{"compound": "CaYIr(110) surface", "space_group": "F-43m", "system": "7.1 Å slab", "method": "vdW-DF-cx", "electron affinity [eV]": 2.34}
{"compound": "AcHO₂(100) surface", "space_group": "P2₁", "system": "12.7 Å slab", "method": "optB86b-vdW", "electron affinity [eV]": 1.79}
{"compound": "orthorhombic perovskite NaCoF₃(100) surface", "system": "5.6 Å slab", "method": "DFT (r2SCAN)", "remark": "not the ground state", "electron affinity [eV]": 3.46}
{"compound": "ordered In₀.₈Al₀.₂P₀.₂Sb₀.₈(100) surface", "space_group": "Imm2", "system": "4.4 Å slab", "method": "DFT (r2SCAN)", "electron affinity [eV]": 3.72}